Within hybrid DFT (HSE06), Ba6MgPbO2 [Fm-3m] is found to have a computed VBM–CBM gap of 0.00 eV.
monoclinic C₈H₆Te₂ [P2₁/c, monoclinic] (under an applied pressure of 1 GPa) was studied in rVV10 (remark: doubtful), where its directionally averaged hole effective mass (harmonic mean) equals 0.840 m0.
tetragonal KNaTl₂Cl₈ [I4̄, tetragonal] (-3% uniaxial deformation along [100], cell otherwise fixed) was studied in PBEsol+D3(BJ), where its electron effective mass m* equals 0.52 m0.
FeSnPb [Ima2] was studied in DFT-PBEsol, where its average DOS within approximately ±0.2 eV of the Fermi level equals 0.706 states/eV per atom, its spin polarisation in the vicinity of the Fermi level equals -27.83 % and its maximum spin magnetic moment on a single atom equals 1.914 Bohr magnetons.
Mg5In [Amm2] was studied in HSEsol, where its cell volume per atom equals 22.4 Å³/atom.
FeInO4 [P21/c] was studied in DFT (r2SCAN), where its average DOS within approximately ±0.4 eV of the Fermi level equals 0.134 states/eV per atom, its spin polarisation in the vicinity of the Fermi level equals -34.67 % and its maximum spin magnetic moment on a single atom equals 2.490 Bohr magnetons.
TiTaFePt [F-43m] was studied in EAM (force field) (remark: without LO-TO splitting), where its ω_max(Γ) equals 237 1/cm.
Within BEEF-vdW, cubic ScAgLiAl [F4̄3m, cubic] is found to have a cell volume per atom of 17.3 Å³/atom.
monoclinic XeC₂O₄F₂ [C2/m, monoclinic] was studied in r2SCAN+D3(BJ), where its lowest ω_opt(Γ) (< 0 if imaginary) equals 58.76 1/cm, its average high-frequency dielectric constant equals 2.133 and its long-wavelength refractive index n∞ averaged over polarisation directions equals 1.460.
orthorhombic WIr₅ [Amm2, orthorhombic] (+2.4% (100) biaxial strain) was studied in DFT (r2SCAN), where its cell volume per atom equals 15.0 Å³/atom.
rhombohedral HgZn₃Se₃Te [R3m, rhombohedral] was studied in Stillinger-Weber (force field) (remark: without LO-TO splitting), where its ω_max(Γ) equals 321 1/cm.
Within GAM, triclinic VMoB₂ [P1̄, triclinic] is found to have an average DOS within approximately ±0.4 eV of the Fermi level of 0.455 states/eV per atom.
Experiment gives unstrained AuAl (monoclinic B31, P21/m) a density of 10.7 g/cm³. monoclinic AuAl [P2₁/m, monoclinic] (under uniaxial strain of +1% in the [001] direction) was studied in DFT (r2SCAN), where its unit cell dimension a equals 6.363 Å, its unit cell dimension b equals 3.316 Å, its unit-cell edge length c equals 6.504 Å, its density ρ equals 10.86 g/cm^3, its average distance from each atom to its closest neighbor equals 2.601 Å and its shortest Au–neighbor distance in the first coordination shell equals 2.590 Å.
Within DFT (LDA), cubic LiHfRhSn [F4̄3m, cubic] is found to have an electron effective mass m* of 2.83 m0.
Within DFT-PBEsol, tetragonal Ta₂NbAl₅ [I4/mmm, tetragonal] is found to have an E_f of -0.29 eV/atom.
hexagonal RuAl₃ [P6₃/mmc, hexagonal] (-1% (112̄0) biaxial strain) was studied in MACE-MPA-0 (machine-learned potential), where its cell volume per atom equals 15.1 Å³/atom.